Computed values

PBE+D3(BJ) gives Bi2Sb2P3I3 (space group No. 8) ((001)-plane biaxial strain: +0.5%) a d_max from Bi to its first coordination shell of 2.677 angstrom and an out-of-plane strain normal to (001) of -0.640 %.